Task: estimate the r²SCAN with the gap of HSE06, with independent particles result for rhombohedral BiFeO$_3$ in R3c, rhombohedral (gap: HSE06, wavelength: 257, period: 100, width: 30, height: 150).
Answer: film's refractive index n at 257 nm 2.96 and film's extinction coefficient k at 257 nm 0.71